Within DFT (PBEsol), the polar Pca2₁ phase of Hf₀.₅Zr₀.₅O₂ with 3.12 cat.% Ba and compensating vacancies on 1.56% of O sites ((001) film, +3% biaxial strain, one Zr₁₆Hf₁₅BaO₆₃ SQS) (remark: not checked against measurements) is found to have a one third of the trace of the static dielectric tensor at fixed strain of 30.3, an out-of-plane static dielectric constant at fixed strain of 31.8, a direction-averaged optical permittivity of 5.26, a static dielectric constant along the long a axis at fixed strain of 23.6, a static dielectric constant along b at fixed strain of 35.5 and a clamped static relative permittivity along the polar axis c of 31.8. (Y, W)-codoped t-ZrO₂ (P42/nmc) with dopants on 12.5% and 6.25% of cation sites, respectively (0 GPa, Zr₂₆Y₄W₂O₆₄ quasirandom supercell, single configuration) was studied in r2SCAN+rVV10 (remark: this method missed its lab check; the tetragonal cell is distorted, and is tetragonal only on average), where its one third of the trace of the static dielectric tensor at fixed strain equals 35.5, its minimum principal value of the static relative permittivity tensor at fixed strain equals 23.4, its intermediate principal low-frequency dielectric constant at constant strain, ionic plus electronic equals 39.5 and its highest principal component of the static clamped-strain permittivity equals 43.5. Within r2SCAN+rVV10 with PBEsol's Born charges and ε∞, perovskite SrTiO₃ with 1 Sr replaced by Na and 1 O by F in a supercell of 8 formula units (lowest-energy config. found, zero-stress cell, s.g. Cm, pc axes a ≤ b ≤ c, monodomain, const. strain, 0 K) (remark: this method missed its lab check; functionals disagree over twofold along one direction; the cell is polar, so this may be a frozen ferroelectric's response; omits the quantum motion that keeps real SrTiO3 non-polar) is found to have an avg. static dielectric constant κ of 148, a static relative permittivity along the a axis of 136, a static relative permittivity along the b axis of 136 and a static dielectric constant along c of 171. Sc,F-codoped polar orthorhombic ZrO₂ (Pca2₁) with Sc on 3.12% of cation sites and F on 1.56% of anion sites (0 GPa, Zr₃₁ScO₆₃F quasirandom supercell, single configuration) was studied in DFT (LDA), where its one third of the trace of the static dielectric tensor at fixed strain equals 24.1, its static dielectric constant along the long a axis at fixed strain equals 21.0, its static dielectric constant along b at fixed strain equals 26.2 and its clamped static relative permittivity along the polar axis c equals 25.3. perovskite-phase SrTiO₃ ((110) film clamped to the lattice of BaSnO3, space group Cc, pseudocubic axes a ≤ b, single domain at 0 K and fixed strain) was studied in DFT (PBEsol) (remark: the same calculation in r2SCAN+rVV10 missed its lab check; the cell is polar, so this may be a frozen ferroelectric's response; omits the quantum motion that keeps real SrTiO3 non-polar), where its avg. static dielectric constant κ equals 41.3, its static relative permittivity along the film normal equals 38.2, its static relative permittivity along the a axis equals 44.3, its static relative permittivity along the b axis equals 44.3 and its static dielectric constant along c equals 35.3. Within r2SCAN+rVV10, lanthanum- and cerium-doped Pca2_1 ZrO₂ with the two dopants on 12.5% and 6.25% of the cation sites respectively and 3.12% of the O sites vacant for charge compensation (0 GPa, Zr₂₆La₄Ce₂O₆₂ quasirandom supercell, single configuration) (remark: the polar phase is strongly distorted) is found to have a one third of the trace of the static dielectric tensor at fixed strain of 29.4, a static dielectric constant along the long a axis at fixed strain of 25.1, a static dielectric constant along b at fixed strain of 29.4 and a clamped static relative permittivity along the polar axis c of 33.8. Within DFT (PBEsol), Hf₀.₅Zr₀.₅O₂, tetragonal, S.G. P42/nmc, 6.25% of cation sites occupied by Si (in-plane lattice fixed to the polar phase's (111) plane at +3% biaxial strain, most stable orientation of this phase, one Hf₁₅Zr₁₅Si₂O₆₄ special quasirandom structure) (remark: the same calculation in r2SCAN+rVV10 missed its lab check; the tetragonal cell is distorted, and is tetragonal only on average) is found to have a one third of the trace of the static dielectric tensor at fixed strain of 29.6, a clamped out-of-plane static dielectric constant, with the fourfold axis tilted about 55° from the normal of 23.5, a minimum principal value of the static relative permittivity tensor at fixed strain of 21.4, an intermediate principal low-frequency dielectric constant at constant strain, ionic plus electronic of 27.5 and a highest principal component of the static clamped-strain permittivity of 39.9. Within DFT (r2SCAN), tetragonal (P42/nmc) ZrO2 with Be on 3.12% of the cation sites and compensating vacancies on 1.56% of the O sites (clamped to the polar phase's (001) plane at -2% biaxial strain, in its own lowest orientation, one quasi-random Zr31BeO63 cell) (remark: the same calculation in r2SCAN+rVV10 missed its lab check) is found to have a one third of the trace of the static dielectric tensor at fixed strain of 40.2, a static ε_zz at fixed strain, z along the film normal and the fourfold axis normal to z of 53.5, a minimum principal value of the static relative permittivity tensor at fixed strain of 19.4, an intermediate principal low-frequency dielectric constant at constant strain, ionic plus electronic of 44.0 and a highest principal component of the static clamped-strain permittivity of 57.1. monoclinic (P21/c) Hf0.5Zr0.5O2 with Al on 6.25% of the cation sites and compensating vacancies on 1.56% of the O sites (stress-free, one quasi-random Hf15Zr15Al2O63 cell) was studied in r2SCAN+rVV10, where its one third of the trace of the static dielectric tensor at fixed strain equals 18.0, its minimum principal value of the static relative permittivity tensor at fixed strain equals 15.1, its intermediate principal low-frequency dielectric constant at constant strain, ionic plus electronic equals 18.5 and its highest principal component of the static clamped-strain permittivity equals 20.3. monoclinic P21/c Hf₀.₅Zr₀.₅O₂ with 6.25% cation-site Al doping and 1.56% of O sites vacant for charge compensation (in-plane lattice fixed to the polar phase's (001) plane at +2% biaxial strain, most stable orientation of this phase, one Hf₁₅Zr₁₅Al₂O₆₃ special quasirandom structure) was studied in DFT (r2SCAN) (remark: not checked against measurements), where its one third of the trace of the static dielectric tensor at fixed strain equals 18.4, its clamped out-of-plane static permittivity, with the long and twofold axes both in the film plane equals 20.7, its direction-averaged optical permittivity equals 4.57, its minimum principal value of the static relative permittivity tensor at fixed strain equals 15.7, its intermediate principal low-frequency dielectric constant at constant strain, ionic plus electronic equals 18.6 and its highest principal component of the static clamped-strain permittivity equals 21.0. Within DFT (PBEsol), m-phase ZrO₂ (P21/c), Nb dopant at 12.5% of cation sites, compensating cation vacancies at 3.12% of cation sites (0 GPa, Zr₂₇Nb₄O₆₄ quasirandom supercell, single configuration) is found to have a one third of the trace of the static dielectric tensor at fixed strain of 21.8, a minimum principal value of the static relative permittivity tensor at fixed strain of 17.8, an intermediate principal low-frequency dielectric constant at constant strain, ionic plus electronic of 22.8 and a highest principal component of the static clamped-strain permittivity of 24.8. tetragonal (P42/nmc) ZrO2 with Ba on 3.12% of the cation sites and Nb on 6.25% of the cation sites (stress-free, one quasi-random Zr29Nb2BaO64 cell) was studied in hybrid DFT (HSE06) (remark: the same calculation in r2SCAN+rVV10 missed its lab check; the tetragonal cell is distorted, and is tetragonal only on average; the cell is held, and may deform if free), where its one third of the trace of the static dielectric tensor at fixed strain equals 43.0, its minimum principal value of the static relative permittivity tensor at fixed strain equals 20.7, its intermediate principal low-frequency dielectric constant at constant strain, ionic plus electronic equals 51.1 and its highest principal component of the static clamped-strain permittivity equals 57.1. tetragonal P42/nmc HfO₂ (-1% biaxial strain relative to the polar phase's (011) plane, lowest-energy orientation for this phase) was studied in DFT (LDA) (remark: the same calculation in r2SCAN+rVV10 missed its lab check; the tetragonal cell is distorted, and is tetragonal only on average), where its one third of the trace of the static dielectric tensor at fixed strain equals 25.0, its static ε_zz at fixed strain, z along the film normal and the fourfold axis normal to z equals 26.6, its minimum principal value of the static relative permittivity tensor at fixed strain equals 18.8, its intermediate principal low-frequency dielectric constant at constant strain, ionic plus electronic equals 26.6 and its highest principal component of the static clamped-strain permittivity equals 29.8. tetragonal P42/nmc Hf₀.₅Zr₀.₅O₂ (in-plane lattice fixed to the polar phase's (001) plane at 0% biaxial strain, most stable orientation of this phase, one Hf₁₆Zr₁₆O₆₄ special quasirandom structure) was studied in DFT (PBEsol) (remark: the same calculation in r2SCAN+rVV10 missed its lab check), where its one third of the trace of the static dielectric tensor at fixed strain equals 71.6, its static ε_zz at fixed strain, z along the film normal and the fourfold axis normal to z equals 100.1, its minimum principal value of the static relative permittivity tensor at fixed strain equals 18.5, its intermediate principal low-frequency dielectric constant at constant strain, ionic plus electronic equals 96.1 and its highest principal component of the static clamped-strain permittivity equals 100.4. t-HfO₂:Mg (P42/nmc) with 3.12% Mg on the cation sublattice and 1.56% charge-compensating V_O on the O sublattice (in-plane lattice fixed to the polar phase's (001) plane at 0% biaxial strain, most stable orientation of this phase, one Hf₃₁MgO₆₃ special quasirandom structure) was studied in DFT (LDA) (remark: the same calculation in r2SCAN+rVV10 missed its lab check; the tetragonal cell is distorted, and is tetragonal only on average), where its one third of the trace of the static dielectric tensor at fixed strain equals 31.6, its static ε_zz at fixed strain, z along the film normal and the fourfold axis normal to z equals 38.8, its minimum principal value of the static relative permittivity tensor at fixed strain equals 20.2, its intermediate principal low-frequency dielectric constant at constant strain, ionic plus electronic equals 35.9 and its highest principal component of the static clamped-strain permittivity equals 38.8. Within DFT (r2SCAN), the polar Pca2₁ phase of ZrO₂ with 6.25 cat.% Sc and compensating vacancies on 1.56% of O sites ((001) film, -1% biaxial strain, one Zr₃₀Sc₂O₆₃ SQS) (remark: not checked against measurements) is found to have a one third of the trace of the static dielectric tensor at fixed strain of 24.7, an out-of-plane static dielectric constant at fixed strain of 27.6, a direction-averaged optical permittivity of 4.98, a static dielectric constant along the long a axis at fixed strain of 20.9, a static dielectric constant along b at fixed strain of 25.5 and a clamped static relative permittivity along the polar axis c of 27.6. Within DFT (LDA), a perovskite SrTiO₃/BaZrO₃ (110) superlattice (2 and 2 cation planes in turn, stress-free, space group P2, pseudocubic axes a ≤ b, single domain at 0 K and fixed strain) (remark: the same calculation in r2SCAN+rVV10 missed its lab check; the cell is polar, so this may be a frozen ferroelectric's response; omits the quantum motion that keeps real SrTiO3 non-polar) is found to have an avg. static dielectric constant κ of 69.7, a static permittivity ε_⊥ perpendicular to the layers of 56.8, a static relative permittivity along the a axis of 85.5, a static relative permittivity along the b axis of 89.6 and a static dielectric constant along c of 33.9. anatase (TiO₂)_8 containing 2 substitutional Si at Ti positions (single quasirandom cell, relaxed to σ = 0, SG C2/m, ideal anatase axes a ≤ b, one domain, 0 K, constant strain) was studied in DFT (PBEsol) (remark: the same calculation in r2SCAN+rVV10 missed its lab check), where its avg. static dielectric constant κ equals 30.9, its static relative permittivity along the a axis equals 34.2, its static relative permittivity along the b axis equals 34.6 and its static dielectric constant along c equals 23.8. Within DFT (PBEsol), TiO₂ in the rutile structure with Ti partially replaced by Al and Ta (1 and 1, respectively, in 8 formula units) (most energetically favorable configuration examined, (001) film with +2% biaxial misfit strain, symmetry Cm, ideal rutile parent-cell axes a ≤ b, constant-strain monodomain response at 0 K) (remark: the same calculation in r2SCAN+rVV10 missed its lab check; the cell is polar, so this may be a frozen ferroelectric's response; undoped rutile TiO2 comes out much too soft) is found to have an avg. static dielectric constant κ of 289, a static relative permittivity along the film normal of 112, a static relative permittivity along the a axis of 378, a static relative permittivity along the b axis of 378 and a static dielectric constant along c of 112. Within DFT (LDA), monoclinic P21/c ZrO₂ with 6.25% cation-site Er doping and 1.56% of O sites vacant for charge compensation (in-plane lattice fixed to the polar phase's (111) plane at +2% biaxial strain, most stable orientation of this phase, one Zr₃₀Er₂O₆₃ special quasirandom structure) (remark: not checked against measurements) is found to have a one third of the trace of the static dielectric tensor at fixed strain of 20.3, a static κ normal to the film at fixed strain, with the long axis about 55° and the 2-fold axis about 55° off the film normal and the normal in the obtuse angle of 20.7, a direction-averaged optical permittivity of 5.37, a minimum principal value of the static relative permittivity tensor at fixed strain of 17.6, an intermediate principal low-frequency dielectric constant at constant strain, ionic plus electronic of 21.3 and a highest principal component of the static clamped-strain permittivity of 22.0. a (001) superlattice of rutile TiO2 and ZrO2 (5 and 1 cation planes in turn, stress-free, space group Cmcm, the ideal rutile cell's axes a ≤ b, single domain at 0 K and fixed strain) was studied in DFT (PBEsol) (remark: the same calculation in r2SCAN+rVV10 missed its lab check; the rutile cell can't hold a distortion that may lower it; a very soft mode makes the permittivity uncertain normal to the layers; functionals disagree over twofold along one direction; undoped rutile TiO2 comes out much too soft), where its avg. static dielectric constant κ equals 600, its static permittivity ε_⊥ perpendicular to the layers equals 1590, its static relative permittivity along the a axis equals 110, its static relative permittivity along the b axis equals 110 and its static dielectric constant along c equals 1590. Within hybrid DFT (HSE06), (Gd, Nb)-codoped t-HfO₂ (P42/nmc) with dopants on 3.12% and 3.12% of cation sites, respectively (0 GPa, Hf₃₀GdNbO₆₄ quasirandom supercell, single configuration) (remark: the same calculation in r2SCAN+rVV10 missed its lab check) is found to have a one third of the trace of the static dielectric tensor at fixed strain of 78.9, a minimum principal value of the static relative permittivity tensor at fixed strain of 18.3, an intermediate principal low-frequency dielectric constant at constant strain, ionic plus electronic of 93.7 and a highest principal component of the static clamped-strain permittivity of 124.7. rutile TiO2 with 1 Mg for Ti and 1 O vacancy in 8 formula units (lowest arrangement found, (101) film clamped to the lattice of RuO2, space group P1, the ideal rutile cell's axes, single domain at 0 K and fixed strain) was studied in r2SCAN+rVV10 with PBEsol's Born charges and ε∞ (remark: this method missed its lab check; for one orientation of the dopants; undoped rutile TiO2 comes out much too soft), where its avg. static dielectric constant κ equals 68.3, its static relative permittivity along the film normal equals 76.9, its static relative permittivity along the a axis equals 63.7, its static relative permittivity along the b axis equals 57.6 and its static dielectric constant along c equals 83.6. Within DFT (PBEsol), t-Hf₀.₅Zr₀.₅O₂:Ga (P42/nmc) with 12.5% Ga on the cation sublattice and 3.12% charge-compensating V_O on the O sublattice (in-plane lattice fixed to the polar phase's (001) plane at 0% biaxial strain, most stable orientation of this phase, one Hf₁₄Zr₁₄Ga₄O₆₂ special quasirandom structure) (remark: the same calculation in r2SCAN+rVV10 missed its lab check; the tetragonal cell is distorted, and is tetragonal only on average) is found to have a one third of the trace of the static dielectric tensor at fixed strain of 27.0, a static ε_zz at fixed strain, z along the film normal and the fourfold axis normal to z of 29.5, a minimum principal value of the static relative permittivity tensor at fixed strain of 21.1, an intermediate principal low-frequency dielectric constant at constant strain, ionic plus electronic of 27.7 and a highest principal component of the static clamped-strain permittivity of 32.2.